Simulation summary

With rev-vdW-DF2//r2SCAN+rVV10, we obtain for the reaction B(CH3)3(g) → B(CH3)2* + CH3* (dissociative adsorption) at two neighbouring rebonded atoms at a step's foot (bare Si and bare Si) on otherwise hydrogen-terminated Si(001) 2x1 surface with rebonded SB-type steps (4.73 nm² supercell) (remark: not checked against measurements) an adsorption energy before reaction (negative if bound) of -0.84 eV and a reaction energy (from the separated reactants to the product) of -2.31 eV.

With rev-vdW-DF2//r2SCAN+rVV10, we obtain for the etch step (*O)4Si + HF(g) → (*O)3SiF + *OH (HF breaking the Si-O back bond) on bare α-quartz SiO2(0001), closed by siloxane bridges (1.44 nm² supercell) (remark: not checked against measurements) an adsorption energy before reaction (negative if bound) of -0.22 eV and a reaction energy (from the separated reactants to the product) of 1.10 eV.

With HSE06-D3(BJ)//r2SCAN+rVV10 with a CCSD(T) cluster correction, we obtain for the reaction H(g) + Cl* → HCl(g) (abstraction by a radical) at a surface Ge atom on (111) face of germanium capped with chlorine atoms (1.25 nm² supercell) (remark: not checked against measurements) an adsorption energy before reaction (negative if bound) of -0.02 eV, a reaction energy (from the separated reactants to the separated products) of -0.94 eV, a reaction energy (from the separated reactants to the adsorbed products, before desorption) of -1.10 eV and a desorption energy of the gaseous product of 0.16 eV.

With ωB97M-V//r2SCAN+rVV10, we obtain for the etch step CH3F(g) → CH3 (on 1 O) + F (on 1 Hf) (CH3F breaking its C-F bond) on pristine monoclinic HfO2(-111) (1.31 nm² supercell) (remark: not checked against measurements) an adsorption energy before reaction (negative if bound) of -0.80 eV and a reaction energy (from the separated reactants to the product) of -2.11 eV.